At the LAK on r²SCAN geometries level, Pb-substituted Si3Ge (P-4m2, 3.12% of Ge atoms replaced, dopant density 3.8×10²⁰ cm⁻³) (ordered alloy phase, periodic dopants in the neutral charge state, undoped r2SCAN lattice vectors, spin-orbit effects omitted) (remark: not checked against measurements) shows an energy of the conduction valley at 0.33 of the way from Γ to Z relative to the band edge (undoped host) of 0.156 eV and a change on doping in the energy of the conduction valley at 0.33 of the way from Γ to Z relative to the band edge of 0.024 eV.